First-principles data

With HSE06, we obtain for ScAu4Zn3 (space group P4/mmm) (on the lattice of TiAu4Zn3) a calculated bandgap energy of 0.00 eV.